First-principles data

vacancy-ordered double perovskite TiCs$_{2}$Cl$_{6}$ was studied in LDA, where its inverse absorption coefficient α⁻¹ at 30.4 nm from time-dependent density functional theory equals 68.2 nm, its inverse absorption coefficient α⁻¹ at 58.4 nm from time-dependent density functional theory equals 9.4 nm, its 30.4 nm reflectivity calculated with time-dependent DFT equals 0.28 %, its 58.4 nm reflectivity calculated with time-dependent DFT equals 13.3 % and its ratio of the absorption depth at 30.4 nm to that at 58.4 nm equals 7.2.

PbTeO$_{3}$ (P4$_{1}$) was studied in r²SCAN, where its total magnetic moment per atom equals 0.00 μB per atom.

NaVO3 (P21/m) was studied in r²SCAN, where its total magnetic moment per atom equals 0.00 μB per atom.

Within r²SCAN, BaIn2H2 (P-3m1) is found to have an atomic volume of 21.4 A^3/atom.

Within HSE, AgLiGe$_{2}$Cl$_{6}$ (R3) is found to have a computed minimum direct energy gap of 4.80 eV.

BiNaK$_{2}$ (Fm$\bar{3}$m) was studied in r²SCAN+rVV10, where its total magnetic moment per atom equals 0.00 μB per atom.

Within r²SCAN, Be$_{2}$Co$_{2}$Sm (I4/mmm) (remark: 4f levels left out) is found to have a computed bandgap of 0.00 eV.

Li$_{2}$NaSi (R$\bar{3}$m) was studied in r²SCAN, where its ΔH$_{f}$ equals -0.05 eV per atom.

Within r²SCAN, BeCN$_{2}$ (Pc) is found to have a ΔH$_{f}$ of -0.59 eV per atom.

GaIn$_{2}$ScCl$_{6}$ (Fm$\bar{3}$m) was studied in r²SCAN+rVV10, where its atomic volume equals 28.7 A^3/atom.

Within r²SCAN, Na10Be4Si4O17 (P-43m) is found to have a density of 2.83 g/cm3, an E$_{hull}$ (compound itself excluded from the hull) of 3 meV atom⁻¹ and an E$_{coh}$ of 5.25 eV per atom.

Within r²SCAN, InKO$_{2}$ (I$\bar{4}$2d) is found to have a static ε$_{r}$ of 9.3.

Within r²SCAN+rVV10 with independent particles and HSE06's gap, where absorption reaches 1 per μm, CuSr$_{2}$SbI$_{2}$ (R3m) (remark: by direct transitions alone, 0.58 eV above the indirect gap) is found to have an optical absorption edge taken at α = 1 μm⁻¹ of 2.04 eV.

Tc$_{2}$USi (Fm$\bar{3}$m) was studied in r²SCAN, where its total magnetic moment per atom equals 0.00 μB per atom.

PbAgCs$_{2}$Cl$_{5}$ (Ima2) was studied in r²SCAN, where its DOS effective mass of electrons m$_{de}$ equals 1.58 m₀, its m*$_{e}$ along the lightest axis equals 0.31 m₀, its largest principal value of the conduction-band effective mass tensor equals 15 m₀, its splitting between the lowest and next conduction bands at the conduction band minimum equals 0.02 eV, its valence-band DOS effective mass equals 4.30 m₀ and its smallest principal effective mass of holes equals 1.29 m₀.

SnLi$_{2}$O$_{2}$ (P2$_{1}$/m) was studied in optB86b-vdW, where its total magnetic moment per atom equals 0.00 μB per atom.

Experimentally, SnNiZr (F-43m) has a thermal conductivity of 9 W/(m K) (MgAgAs type, 298 K, approximate value). Within Boltzmann equation in r²SCAN, half-Heusler SnNiZr (temperature: 300) is found to have an orientationally averaged κ$_{lat}$ at room temperature from r2SCAN of 17.9 W/(m K).

Within r²SCAN, SnAgCu (Pnma) is found to have a ΔH$_{f}$ of 0.06 eV per atom.

Rh$_{5}$ScGe$_{3}$ (P6$_{3}$/m) was studied in r²SCAN, where its density equals 9.35 g/cm3, its E$_{hull}$ (compound itself excluded from the hull) equals 51 meV atom⁻¹, its E$_{coh}$ equals 5.45 eV per atom and its total DOS at the Fermi energy equals 0.41 per eV per atom.

Within r²SCAN, CdMg$_{2}$ (I4$_{1}$/amd) is found to have a density of 4.17 g/cm3, an E$_{hull}$ (compound itself excluded from the hull) of 27 meV atom⁻¹, an E$_{coh}$ of 1.56 eV per atom and a total DOS at the Fermi energy of 0.35 per eV per atom.

Tl$_{9}$Tb (P4/mmm) was studied in r²SCAN (remark: 4f moments left out), where its total magnetic moment per atom equals 0.00 μB per atom.

In the lab, SnBaNa2S4 (tetragonal, I-42d) shows a density of 3.498 g/cm³ (single crystal, calculated from X-ray cell). Within r²SCAN+rVV10, SnBaNa$_{2}$S$_{4}$ (I$\bar{4}$2m) is found to have a density of 3.42 g/cm3 and an E$_{coh}$ of 3.94 eV per atom.

Pd4H3 (R-3m) was studied in GGA-PBEsol, where its total magnetic moment per atom equals 0.00 μB per atom.

SrCsCl$_{3}$ (P4/mbm) was studied in self-consistent phonons (a learned potential corrected by PBEsol, on DFT's structure as the potential relaxed it when warm), where its SCPH phonon stabilisation temperature with an interatomic potential corrected to PBEsol equals 870 K, its static ω$_{min}$ of the cell-doubling modes (SCPH, 300 K, PBEsol-corrected potential) equals -13 1/cm, its static frequency of the lowest zone-center optical phonon at room temperature (SCPH, PBEsol-corrected potential) equals 20 1/cm, its static SCPH frequency of the lowest Γ-point optical mode (when that mode is polar) at room temperature with a PBEsol-corrected potential equals 20 1/cm, its static frequency of the softest superlattice mode at room temperature from SCPH using an interatomic potential corrected to PBEsol equals -13 1/cm and its volume per atom at room temperature (SCPH, PBEsol-corrected ML potential) equals 35.33 A^3/atom.